Calculated properties

## MnSe₅Zn₄ (space group I4̄, no. 82)
r2SCAN+rVV10 results
electron DOS effective mass: 0.18 mₑ
effective density of states in the conduction band at 300 K: 1.9e+18 per cm³
energy separation to the next conduction band of the same spin: 0.62 eV
effective hole mass: 1.0 mₑ
valence band DOS mass: 2.2 mₑ
effective density of states at the valence band edge at 300 K: 8.1e+19 per cm³

## CuNaO₂Rb₄Se (space group P4/mmm, no. 123)
r2SCAN+rVV10 results
electron DOS effective mass: 0.52 mₑ
effective density of states in the conduction band at 300 K: 9.5e+18 per cm³
ΔE to next CB: 1.41 eV
effective hole mass: 4.5 mₑ
valence band DOS mass: 12 mₑ
effective density of states at the valence band edge at 300 K: 1.1e+21 per cm³

## NaLi(NO3)2 (space group C2/c)
DFT (r2SCAN) results
electron DOS effective mass: 3.0 mₑ
effective density of states in the conduction band at 300 K: 1.3e+20 per cm³
ΔE to next CB: 0.49 eV
effective hole mass: 9.5 mₑ
valence band DOS mass: 25 mₑ
effective density of states at the valence band edge at 300 K: 3.2e+21 per cm³

## Na₂O₆SiTe (space group R3, no. 146)
DFT (r2SCAN) results
electron DOS effective mass: 0.58 mₑ
effective density of states in the conduction band at 300 K: 1.1e+19 per cm³
ΔE to next CB: 4.02 eV
effective hole mass: 14 mₑ
valence band DOS mass: 32 mₑ
effective density of states at the valence band edge at 300 K: 4.5e+21 per cm³